Calculated properties

With r²SCAN, we obtain for a B substitutional on Si in zinc-blende Ge₀.₅Si₀.₅ (ordered model, charge -1) an isotropic on-site force constant of B of 11.8 eV/Å².
With r²SCAN, we obtain for B on Ga's site in ZnInGaO4 (R3m) (ordered model, neutral) an on-site force constant of B along the softest direction of 19.0 eV/Å², an on-site force constant of B along the intermediate principal axis of 19.0 eV/Å² and an on-site force constant of B along the stiffest direction of 24.1 eV/Å².
With r²SCAN, we obtain for B on Ga's site in zinc-blende GaAs (F-43m) (neutral) an isotropic on-site force constant of B of 9.5 eV/Å².
With r²SCAN, we obtain for a substitutional B atom in alpha-Ge (charge -1) an isotropic on-site force constant of B of 11.1 eV/Å².
Calculations on interstitial B in 3C-SiC (F-43m) (charge +1) with HSE (remark: from a small supercell, whose images affect the defect strongly) yield an on-site force constant of B along the softest direction of 9.7 eV/Å², an on-site force constant of B along the intermediate principal axis of 23.6 eV/Å² and an on-site force constant of B along the stiffest direction of 23.6 eV/Å².
Calculations on cubic BAs with r²SCAN yield an isotropic on-site force constant of B of 16.8 eV/Å².